Computed values

When Pt3TeSSe4 in Cm (at 1 GPa) is calculated with r2SCAN+D3(BJ), the volume is 21 Å³ per atom.

When PbSi4Ge5 in I-4m2 is calculated with PBE, the volume is 24 Å³ per atom.

We ran SevenNet-0 (machine-learned potential) on Ge5Si3 in Cm (-1% uniaxial strain along [010]) and found that its volume is 22 Å³ per atom.

We ran MACE-MPA-0 (machine-learned potential) on CaOsO3 in I4/mcm and found that its volume is 12 Å³ per atom.